Calculations on orthorhombic La4GeSi3 (space group Pmm2) with HSE06 yield a ΔE_f of -0.85 eV atom⁻¹.